Calculated properties

## La1 Nb1 O8 Si2 (No. 119)
optB88-vdW results
remark: doubtful
m_h* (harmonic average over directions): 1.309 m0

## Ge2 N4 Sn1 (010) (No. 11), 8.0-Å-thick slab
SCAN results
E_vac − E_CBM: 5.6 eV

## Co4 Fe5 Pt1 (No. 123), Ni atom occupying a Co lattice site (NiCo) (13-fold site), with 25% nickel
LAK results
mean density of states in a window of roughly ±0.4 eV centred on E_F: 0.478 states/eV per atom
spin polarisation in the vicinity of the Fermi level: -51.38 %
cell spin magnetic moment: 21.61 μ_B
largest single-site spin moment (m_max): 3.202 μ_B

## C5 Ta4 Zr1 (No. 12), Ti atom occupying a Ta lattice site (TiTa) (site 2 of 2), sublattice concentration 1/12
r2SCAN+SOC results
remark: doubtful: it includes the strain energy of another functional's geometry
substitution energy: -0.9 eV

## Bi1 O6 Pb2 S6 Sb3 (No. 1)
PBEsol results
V/N: 19 Å³ per atom

## Pb4SnTe5 (R-3m), (11-20) surface, 9.1 Å film
optB88-vdW results
E_vac − E_CBM: 4.0 eV

## C3 Ca2 Cd1 N6 (No. 12)
PBEsol results
v_L (polycrystal): 5.883 km s⁻¹
transverse sound velocity v_t of the polycrystalline aggregate: 2.546 km s⁻¹
θ_D^el: 356.6 K

## Ni1 Si1 (010) (No. 59), 16.4-Å-thick slab
LDA results
E_vac − E_F: 5.1 eV
expt.: Ni1 Si1 (Pnma): work function = 4.82 eV